Computed values

- C54 TiSi2 (Fddd), (110) surface, 4.1 Å film: HSE06 density of states within about 0.2 eV of the Fermi level 0.174 states/eV per atom
- In5Al3Sb8 (Cm), neutral indium-site vacancy (V(In)) (site 1 of 5), pure-element reservoirs, 48-atom supercell: r²SCAN defect formation energy 2.6 eV
- alpha-yttrium dicarbide(001) surface, film 12.3 angstroms in thickness: GGA-PBEsol surface energy 1.2 J/m2
- MnV5B8 (C2): GGA-PBEsol density of states within about 0.4 eV of the Fermi level 0.473 states/eV per atom, spin polarisation near the Fermi level 8.39 %, largest spin moment on one atom 0.985 μB, energy of mixing from Mn3B4 and V3B4 in the Immm structure -0.973 meV/atom
- calcium metagermanate (R-3), neutral germanium-site vacancy (V(Ge)), pure-element reservoirs, 40-atom supercell: MS1 (remark: doubtful: it includes the strain energy of another functional's geometry) defect formation energy 10.1 eV
- HfTiSSe3, vanadium on the titanium site in a sheet, substitution level 1/6: r²SCAN work function 5.9 eV
- Mg4SnGeO8 (F-43m): MACE-MPA-0 (machine-learned potential) bulk modulus 154 GPa
- KHO (P2_1/c): DD-RSH-CAM (remark: doubtful: the cells may differ in a second way, such as a distortion that only some of them made, so their differences needn't come from the stated change) computed widest gap near the Fermi level 8.507 eV, computed gap between filled and empty levels 8.507 eV
- In3Ga2P5 (Cm), Al substituting for In (site 1 of 3), 1 in 9: r²SCAN lattice constant a 13.33 Å, lattice constant b 4.016 Å, lattice constant c 9.871 Å, mean distance from the doped site to its 4 nearest neighbours 2.380 Å, change in volume per atom -1.441 %
- KBiSeTe(11-20) surface (R3m), film 4.4 angstroms in thickness: PET-OMAD-S (machine-learned potential) surface energy 0.2 J/m2
- Sn4OF6(001) surface (P2_12_12_1), film 8.0 angstroms in thickness: HSE06 ionization energy 6.4 eV
- cadmium(II) oxide (Fm-3m): LDA density of states within about 0.4 eV of the Fermi level 0.312 states/eV per atom
- Sr8AuP5 (I-4), neutral phosphorus-site vacancy (V(P)) (site 1 of 2), pure-element reservoirs, 28-atom supercell: r²SCAN defect formation energy 3.5 eV
- MgYZn(10-10) surface (P-62m), film 12.9 angstroms in thickness: r²SCAN surface energy 1.3 J/m2
- CsCl-type LaAg: HSE06 computed band gap 0.0 eV; vs experiment: band gap 0 eV (a metal, no gap)
- Rb2Po3 (Cc), neutral polonium-site vacancy (V(Po)) (site 1 of 3), supercell size: 30 atoms, chemical potential limit: Rb-rich: r²SCAN defect formation energy -0.5 eV
- SrZn4Ge3 (P4/mmm), hafnium on the strontium site (Hf(Sr)), 25% Hf doping: BEEF-vdW density of states within about 0.4 eV of the Fermi level 0.262 states/eV per atom
- Ga2PSb (P3m1), tin on the antimony site (Sn(Sb)) (site 2 of 2), substitution level 1/8: GGA-PBEsol (remark: doubtful) substitution energy 0.4 eV
- vanadium(II) sulfide (P-6m2), indium on the vanadium site (In(V)), substitution level 1/18: TASK density of states within about 0.4 eV of the Fermi level 0.691 states/eV per atom
- Y2Pt2Bi(100) surface (P4/mbm), film 15.8 angstroms in thickness: r²SCAN surface energy 1.2 J/m2
- wolframite indium orthoniobate: GGA-PBEsol computed band gap 3.2 eV
- BaAlBO3F2 (P63/m), neutral B vacancy, 48-atom cell, from the pure elements: r²SCAN defect formation energy 12.0 eV
- Y2NiZnO6(11-20) surface (R-3), film 8.1 angstroms in thickness: HSE06 computed smallest direct gap 2.023 eV
- orthorhombic zinc germanium dinitride, vanadium on the germanium site, substitution level 1/8: LDA+U net spin moment of the cell 1 μB, largest spin moment on one atom 1.000 μB
- ScRuIn, (10-10) thin film, thickness t ≈ 11 Å (ordered-cell indices), Ge substitution at the outermost In sites: HSE06 density of states within about 0.2 eV of the Fermi level 0.502 states/eV per atom
- stage-1 LiC6(10-10) surface, film 7.5 angstroms in thickness: r²SCAN density of states within about 0.2 eV of the Fermi level 0.272 states/eV per atom
- MgIrP (Pnma), neutral phosphorus-site vacancy (V(P)), calculated in a cell of 24 atoms: HSE06 density of states within about 0.4 eV of the Fermi level 0.186 states/eV per atom
- Mg3Cd3Zn2Se8 (P-4), antimony on the cadmium site (Sb(Cd)) (site 2 of 2), substitution level 1/6: LDA computed gap between filled and empty levels 0.000 eV
- SrSnF6(001) surface (Fm-3m), film 8.7 angstroms in thickness: SCAN+rVV10 (remark: doubtful: it includes the strain energy of another functional's geometry) surface energy 0.3 J/m2
- FeNiSe4 (C2/m), cobalt on the nickel site (Co(Ni)), substitution level 1/6: r2SCAN+rVV10 substitution energy 0.0 eV
- Rb2ZrBr5Cl (I4mm): HSE06 volume 35 Å³/atom
- Ce6CoSn2 (P-62m): optB88-vdW (remark: doubtful) net moment 0.1 μB/atom